First-principles data

According to transition-state theory on rev-vdW-DF2//r²SCAN+rVV10, the reaction N-H* + MoO2Cl2 → N-MoO2Cl* + HCl at a full inhibitor layer of HCOOH (bound by HCOOH + NH2* → CHO2* + NH3; 4.3 per nm²), less one molecule per cell, on amorphous Si$_{3}$N$_{4}$ with 4.3×10¹⁴ cm⁻² NH$_{2}$ and 4.3×10¹⁴ cm⁻² NH (supercell area 1.16 nm², p$_{gas}$ = 10 Pa) (remark: not checked against measurements; its edge-sharing tetrahedra may be unusually reactive; one patch of a glass that a learned potential made; the slab has a lower form; with estimated vibrations) has a lg(r$_{net}$ / s⁻¹) per site, competing pathways excluded, T = 250 °C of -1.7, a lg(r$_{net}$ / s⁻¹) per site, competing pathways excluded, T = 400 °C of -1.3 and a lg(r$_{net}$ / s⁻¹) per site, competing pathways excluded, T = 550 °C of -1.0.

According to transition-state theory on rev-vdW-DF2//r²SCAN+rVV10, the reaction Ru(tmm)(CO)3 → C7H5O3Ru* + H* (by C-H scission; Ru(tmm)(CO)3 = tricarbonyl(trimethylenemethane)ruthenium) at a full inhibitor layer of 3-hexyne (bound by hexyne → C6H9* + ½ H2; 3.3 per nm²), less one molecule per cell, on clean Mo(110) surface (supercell area 1.54 nm², p$_{gas}$ = 10 Pa) (remark: not checked against measurements; an unconfirmed saddle; assumes that the H is carried off; with estimated vibrations) has a lg(r$_{net}$ / s⁻¹) per site, competing pathways excluded, T = 150 °C of -1.9, a lg(r$_{net}$ / s⁻¹) per site, competing pathways excluded, T = 250 °C of -0.4 and a lg(r$_{net}$ / s⁻¹) per site, competing pathways excluded, T = 350 °C of -0.8.

At the transition-state theory on optB88-vdW//r²SCAN+rVV10 level, the reaction Ru(acac)2(CO)2 → Ru(acac)2(CO)* + CO (Ru(acac)2(CO)2 = bis(acetylacetonato)dicarbonylruthenium) at a full inhibitor layer of bis(dimethylamino)dimethylsilane (bound by SiMe2(NMe2)2 + H* → SiC4H12N* + C2H7N; 2.1 per nm²) on amorphous SiO$_{2}$ surface with an OH density of 4.1 nm⁻² (supercell area 1.45 nm², p$_{gas}$ = 10 Pa) (remark: not checked against measurements; one patch of a glass that a learned potential made; the slab has a lower form; with estimated vibrations) shows a lg(r$_{net}$ / s⁻¹) per site, competing pathways excluded, T = 150 °C of -18.9, a lg(r$_{net}$ / s⁻¹) per site, competing pathways excluded, T = 250 °C of -16.0 and a lg(r$_{net}$ / s⁻¹) per site, competing pathways excluded, T = 350 °C of -14.1.

According to transition-state theory on rev-vdW-DF2//r²SCAN+rVV10, the reaction RuCp2 → C10H9Ru* + H* (by C-H scission, on the surface's metal atoms; RuCp2 = bis(cyclopentadienyl)ruthenium) at a full inhibitor layer of acetylacetone (enol) (bound by Hacac → C5H7O2* + ½ H2; 3.4 per nm²) on clean TiN(100) (supercell area 1.78 nm², p$_{gas}$ = 10 Pa) (remark: not checked against measurements; from a constrained structure, not a true saddle; the final products' energy is unknown; with estimated vibrations) has a lg(r$_{net}$ / s⁻¹) per site, competing pathways excluded, T = 150 °C of -61.7, a lg(r$_{net}$ / s⁻¹) per site, competing pathways excluded, T = 250 °C of -49.8 and a lg(r$_{net}$ / s⁻¹) per site, competing pathways excluded, T = 350 °C of -41.7.

At the transition-state theory on optB88-vdW//r²SCAN+rVV10 level, the reaction Ru(tmm)(CO)3 → C7H5O3Ru* + H* (by C-H scission; Ru(tmm)(CO)3 = tricarbonyl(trimethylenemethane)ruthenium) at a full inhibitor layer of benzaldehyde (bound by benzaldehyde → C7H5O* + ½ H2; 2.5 per nm²), less one molecule per cell, on clean Ru(0001) surface (supercell area 1.57 nm², p$_{gas}$ = 10 Pa) (remark: not checked against measurements; assumes that the H is carried off; with estimated vibrations) shows a lg(r$_{net}$ / s⁻¹) per site, competing pathways excluded, T = 150 °C of -0.1, a lg(r$_{net}$ / s⁻¹) per site, competing pathways excluded, T = 250 °C of -0.3 and a lg(r$_{net}$ / s⁻¹) per site, competing pathways excluded, T = 350 °C of -0.4.

According to transition-state theory on optB88-vdW//r²SCAN+rVV10, the reaction HfCpCl3 → C5H4Cl3Hf* + H* (by C-H scission; HfCpCl3 = trichloro(cyclopentadienyl)hafnium) at a full inhibitor layer of bis(dimethylamino)dimethylsilane (bound by SiMe2(NMe2)2 → SiC4H12N* + C2H6N*; 1.3 per nm²) on clean W(110) surface (supercell area 1.48 nm², p$_{gas}$ = 10 Pa) (remark: not checked against measurements; assumes that the H is carried off; the inhibitors move aside, over an unknown barrier; with estimated vibrations) has a lg(r$_{net}$ / s⁻¹) per site, competing pathways excluded, T = 150 °C of -12.6, a lg(r$_{net}$ / s⁻¹) per site, competing pathways excluded, T = 250 °C of -10.5 and a lg(r$_{net}$ / s⁻¹) per site, competing pathways excluded, T = 350 °C of -9.1.

According to transition-state theory on HSE06-D3(BJ)//r²SCAN+rVV10, the reaction O-H* + MoF6 → O-MoF5* + HF at a full inhibitor layer of acetic acid (bound by AcOH + OH* → C2H3O2* + H2O; 5.4 per nm²), less one molecule per cell, on amorphous Al$_{2}$O$_{3}$ surface with an OH density of 7.2 nm⁻² (supercell area 1.11 nm², p$_{gas}$ = 10 Pa) (remark: not checked against measurements; one patch of a glass that a learned potential made; the reference layer relaxed to a lower form; the slab has a lower form; with estimated vibrations) has a lg(r$_{net}$ / s⁻¹) per site, competing pathways excluded, T = 250 °C of -15.0, a lg(r$_{net}$ / s⁻¹) per site, competing pathways excluded, T = 400 °C of -11.9 and a lg(r$_{net}$ / s⁻¹) per site, competing pathways excluded, T = 550 °C of -9.9.

At the transition-state theory on optB88-vdW//r²SCAN+rVV10 level, the reaction [C6H13S]* + Ru(tmm)(CO)3 → [C6H13S]Ru(tmm)(CO)2* + CO (Ru(tmm)(CO)3 = tricarbonyl(trimethylenemethane)ruthenium) at a full inhibitor layer of hexanethiol (bound by HexSH → C6H13S* + ½ H2; 6.1 per nm²) on bare Cu(111) (1.48 nm² cell, gas at 10 Pa) (remark: not checked against measurements; a structure isn't fully relaxed; from a constrained structure, not a true saddle; its electronic state is in doubt; the final products' energy is unknown; with estimated vibrations) shows a lg(r$_{net}$ / s⁻¹) per site, competing pathways excluded, T = 150 °C of -111.9, a lg(r$_{net}$ / s⁻¹) per site, competing pathways excluded, T = 250 °C of -90.7 and a lg(r$_{net}$ / s⁻¹) per site, competing pathways excluded, T = 350 °C of -76.2.

At the transition-state theory on optB88-vdW//r²SCAN+rVV10 level, the reaction aniline → NHPh* + H* (by N-H scission) on wurtzite-structure (B4) CoO(0001) with 5.7 bridging OH per nm², standing in for the native oxide of cobalt (supercell area 1.40 nm², p$_{gas}$ = 10 Pa) (remark: r2SCAN+rVV10 missed its lab check on sticking probabilities; a lower path may exist; includes a rearrangement of the surface; the product can fall back, so it assumes a further step that takes 1 s; this method nearly closes the oxide's gap; with estimated vibrations) shows a lg(r$_{net}$ / s⁻¹) per site, competing pathways excluded, T = 150 °C of -5.8, a lg(r$_{net}$ / s⁻¹) per site, competing pathways excluded, T = 250 °C of -4.8, a lg(r$_{net}$ / s⁻¹) per site, competing pathways excluded, T = 350 °C of -5.7 and a lg(r$_{net}$ / s⁻¹) per site, competing pathways excluded, T = 450 °C of -6.9.

At the transition-state theory on r²SCAN+rVV10 level, the reaction [C2H5O]* + Ru(tmm)(CO)3 → [C2H5O]Ru(tmm)(CO)2* + CO (Ru(tmm)(CO)3 = tricarbonyl(trimethylenemethane)ruthenium) at a full inhibitor layer of ethanol (bound by EtOH → C2H5O* + ½ H2; 4.2 per nm²) on clean Pt(111) surface (supercell area 1.67 nm², p$_{gas}$ = 10 Pa) (remark: not checked against measurements; an unconfirmed saddle; the reference layer relaxed to a lower form; with estimated vibrations) shows a lg(r$_{net}$ / s⁻¹) per site, competing pathways excluded, T = 150 °C of -16.0, a lg(r$_{net}$ / s⁻¹) per site, competing pathways excluded, T = 250 °C of -13.3 and a lg(r$_{net}$ / s⁻¹) per site, competing pathways excluded, T = 350 °C of -11.5.

At the transition-state theory on optB88-vdW//r²SCAN+rVV10 level, the reaction HfCl4 → HfCl3* + Cl* at a full inhibitor layer of butanethiol (bound by BuSH → C4H9S* + H*; 2.5 per nm²) on clean TiC(100) (supercell area 1.21 nm², p$_{gas}$ = 10 Pa) (remark: not checked against measurements; an unconfirmed saddle; the product can fall back, so it assumes a further step that takes 1 s; with estimated vibrations) shows a lg(r$_{net}$ / s⁻¹) per site, competing pathways excluded, T = 150 °C of -7.6, a lg(r$_{net}$ / s⁻¹) per site, competing pathways excluded, T = 250 °C of -5.9 and a lg(r$_{net}$ / s⁻¹) per site, competing pathways excluded, T = 350 °C of -4.8.

At the transition-state theory on ωB97M-V//r²SCAN+rVV10 level, the reaction O-H* + MoCl5 → O-MoCl4* + HCl on amorphous HfO2 with 6.7 OH per nm² (1.19 nm² cell, gas at 10 Pa) (remark: r2SCAN+rVV10 missed its lab check on sticking probabilities; includes a rearrangement of the surface; one patch of a glass that a learned potential made; other bonds change too; the saddle may be that of another motion; with estimated vibrations) shows a lg(r$_{net}$ / s⁻¹) per site, competing pathways excluded, T = 150 °C of 2.1, a lg(r$_{net}$ / s⁻¹) per site, competing pathways excluded, T = 250 °C of 3.8, a lg(r$_{net}$ / s⁻¹) per site, competing pathways excluded, T = 350 °C of 4.1 and a lg(r$_{net}$ / s⁻¹) per site, competing pathways excluded, T = 450 °C of 4.1.

According to transition-state theory on rev-vdW-DF2//r²SCAN+rVV10, the reaction [C4H9S]* + Hf(NMe2)4 → NMe2* + [C4H9S]Hf(NMe2)3 (Hf(NMe2)4 = tetrakis(dimethylamido)hafnium) at a full inhibitor layer of butanethiol (bound by BuSH + OH* → C4H9S* + H2O; 3.0 per nm²), less one molecule per cell, on hydroxylated m-ZrO$_{2}$($\bar{1}$11) with 4.5 bridging OH/nm² (supercell area 1.33 nm², p$_{gas}$ = 10 Pa) (remark: not checked against measurements; no saddle was found; the adsorbed product is only the whole precursor, with a bridging ligand; the products lie above the transition state; with estimated vibrations) has a lg(r$_{net}$ / s⁻¹) per site, competing pathways excluded, T = 150 °C of -4.9, a lg(r$_{net}$ / s⁻¹) per site, competing pathways excluded, T = 250 °C of -3.4 and a lg(r$_{net}$ / s⁻¹) per site, competing pathways excluded, T = 350 °C of -2.3.

At the transition-state theory on optB88-vdW//r²SCAN+rVV10 level, the reaction Ru(EtCp)2 → Ru(EtCp)* + EtCp* (Ru(EtCp)2 = bis(ethylcyclopentadienyl)ruthenium) on Cu$_{2}$O(100) with a bridging OH density of 5.6 nm⁻², as a model of the native oxide on Cu (supercell area 1.43 nm², p$_{gas}$ = 10 Pa) (remark: r2SCAN+rVV10 missed its lab check on sticking probabilities; the product can fall back, so it assumes a further step that takes 1 s; the saddle may be that of another motion; with estimated vibrations) shows a lg(r$_{net}$ / s⁻¹) per site, competing pathways excluded, T = 150 °C of -34.0, a lg(r$_{net}$ / s⁻¹) per site, competing pathways excluded, T = 250 °C of -30.1, a lg(r$_{net}$ / s⁻¹) per site, competing pathways excluded, T = 350 °C of -27.5 and a lg(r$_{net}$ / s⁻¹) per site, competing pathways excluded, T = 450 °C of -25.5.

According to transition-state theory on HSE06-D3(BJ)//r²SCAN+rVV10, the reaction O-H* + Ru(tmm)(CO)3 → O-Ru(CO)3(tmm·H)* (Ru(tmm)(CO)3 = tricarbonyl(trimethylenemethane)ruthenium) at a full inhibitor layer of trimethoxy(propyl)silane (bound by Si(nPr)(OMe)3 + H* → SiC5H13O2* + CH4O; 1.6 per nm²), less one molecule per cell, on amorphous Ta$_{2}$O$_{5}$ surface with an OH density of 4.7 nm⁻² (supercell area 1.27 nm², p$_{gas}$ = 10 Pa) (remark: not checked against measurements; one patch of a glass that a learned potential made; the product can fall back, so it assumes a further step that takes 1 s; the slab has a lower form; with estimated vibrations) has a lg(r$_{net}$ / s⁻¹) per site, competing pathways excluded, T = 150 °C of -6.4, a lg(r$_{net}$ / s⁻¹) per site, competing pathways excluded, T = 250 °C of -6.1 and a lg(r$_{net}$ / s⁻¹) per site, competing pathways excluded, T = 350 °C of -7.3.

At the transition-state theory on rev-vdW-DF2//r²SCAN+rVV10 level, the reaction hexyne → C6H9* + H* (by C-H scission; hexyne = 3-hexyne) on model native oxide of W: a-WO$_{3}$, 4.1 OH nm⁻² (supercell area 1.46 nm², p$_{gas}$ = 10 Pa) (remark: this method missed its lab check on sticking probabilities; a by-product's leaving isn't counted; a lower path may exist; a spin crossing wasn't calculated; its electronic state is in doubt; one patch of a glass that a learned potential made; the product can fall back, so it assumes a further step that takes 1 s; with estimated vibrations) shows a lg(r$_{net}$ / s⁻¹) per site, competing pathways excluded, T = 150 °C of -23.1, a lg(r$_{net}$ / s⁻¹) per site, competing pathways excluded, T = 250 °C of -21.5, a lg(r$_{net}$ / s⁻¹) per site, competing pathways excluded, T = 350 °C of -20.4 and a lg(r$_{net}$ / s⁻¹) per site, competing pathways excluded, T = 450 °C of -19.6.

According to transition-state theory on HSE06-D3(BJ)//r²SCAN+rVV10, the reaction GeH4 → GeH3* + H* (opening one of the surface's Si-Ge bonds) on hydrogen-passivated Si$_{0.5}$Ge$_{0.5}$(100)-(2×1) surface with a single H on every dimer atom (supercell area 1.22 nm², p$_{gas}$ = 10 Pa) (remark: r2SCAN+rVV10 missed its lab check on sticking probabilities; one random arrangement of the alloy; with estimated vibrations) has a lg(r$_{net}$ / s⁻¹) per site, competing pathways excluded, T = 150 °C of -19.6, a lg(r$_{net}$ / s⁻¹) per site, competing pathways excluded, T = 250 °C of -15.3, a lg(r$_{net}$ / s⁻¹) per site, competing pathways excluded, T = 350 °C of -12.4 and a lg(r$_{net}$ / s⁻¹) per site, competing pathways excluded, T = 450 °C of -10.3.

According to transition-state theory on rev-vdW-DF2//r²SCAN+rVV10, the reaction aniline → C6H6N* + H* (by C-H scission, on the surface's metal atoms) on bare tetragonal W2N(001), of the β-Mo2N type (1.46 nm² cell, gas at 10 Pa) (remark: this method missed its lab check on sticking probabilities; assumes that the H is carried off; its electronic state is in doubt; the slab has a lower form) has a lg(r$_{net}$ / s⁻¹) per site, competing pathways excluded, T = 150 °C of 4.4, a lg(r$_{net}$ / s⁻¹) per site, competing pathways excluded, T = 250 °C of 4.4, a lg(r$_{net}$ / s⁻¹) per site, competing pathways excluded, T = 350 °C of 4.3 and a lg(r$_{net}$ / s⁻¹) per site, competing pathways excluded, T = 450 °C of 4.3.

At the transition-state theory on ωB97M-V//r²SCAN+rVV10 level, the reaction OH* + BuSH → SBu* + H2O (BuSH = butanethiol) on hydroxylated hexagonal La2O3(0001), with 10.0 OH per nm² (1.20 nm² cell, gas at 10 Pa) (remark: r2SCAN+rVV10 missed its lab check on sticking probabilities; an upper limit; includes a rearrangement of the surface; no saddle was found; the slab has a lower form; the surface has many forms, and lower ones may exist) shows a lg(r$_{net}$ / s⁻¹) per site, competing pathways excluded, T = 150 °C of 4.4, a lg(r$_{net}$ / s⁻¹) per site, competing pathways excluded, T = 250 °C of 4.3, a lg(r$_{net}$ / s⁻¹) per site, competing pathways excluded, T = 350 °C of 4.2 and a lg(r$_{net}$ / s⁻¹) per site, competing pathways excluded, T = 450 °C of 4.1.

According to transition-state theory on ωB97M-V//r²SCAN+rVV10, the reaction AsH3 → AsH2* + H* (opening one of the surface's Si-Si bonds) on H/Si(110) (1 H on each first-layer Si) (supercell area 1.25 nm², p$_{gas}$ = 10 Pa) (remark: r2SCAN+rVV10 missed its lab check on sticking probabilities; the product can fall back, so it assumes a further step that takes 1 s; with estimated vibrations) has a lg(r$_{net}$ / s⁻¹) per site, competing pathways excluded, T = 150 °C of -23.9, a lg(r$_{net}$ / s⁻¹) per site, competing pathways excluded, T = 250 °C of -19.0, a lg(r$_{net}$ / s⁻¹) per site, competing pathways excluded, T = 350 °C of -15.7 and a lg(r$_{net}$ / s⁻¹) per site, competing pathways excluded, T = 450 °C of -13.4.

According to transition-state theory on rev-vdW-DF2//r²SCAN+rVV10, the reaction SiH3Me → SiH2Me* + H* (SiH3Me = methylsilane) on clean germanium (100) surface with p(2×2) ordering of buckled dimers (supercell area 1.28 nm², p$_{gas}$ = 10 Pa) (remark: this method missed its lab check on sticking probabilities; a lower path may exist; the product can fall back, so it assumes a further step that takes 1 s) has a lg(r$_{net}$ / s⁻¹) per site, competing pathways excluded, T = 150 °C of -2.7, a lg(r$_{net}$ / s⁻¹) per site, competing pathways excluded, T = 250 °C of -2.0, a lg(r$_{net}$ / s⁻¹) per site, competing pathways excluded, T = 350 °C of -2.0 and a lg(r$_{net}$ / s⁻¹) per site, competing pathways excluded, T = 450 °C of -3.2.

According to transition-state theory on optB88-vdW//r²SCAN+rVV10, the reaction O-H* + RuCpEt(CO)2 → O-RuEt(CO)2* + CpH (RuCpEt(CO)2 = dicarbonyl(cyclopentadienyl)(ethyl)ruthenium) on amorphous TiO$_{2}$ surface with an OH density of 4.1 nm⁻² (supercell area 1.46 nm², p$_{gas}$ = 10 Pa) (remark: r2SCAN+rVV10 missed its lab check on sticking probabilities; a higher saddle may lie on the way; one patch of a glass that a learned potential made; with estimated vibrations) has a lg(r$_{net}$ / s⁻¹) per site, competing pathways excluded, T = 150 °C of -5.1, a lg(r$_{net}$ / s⁻¹) per site, competing pathways excluded, T = 250 °C of -3.9, a lg(r$_{net}$ / s⁻¹) per site, competing pathways excluded, T = 350 °C of -3.0 and a lg(r$_{net}$ / s⁻¹) per site, competing pathways excluded, T = 450 °C of -2.5.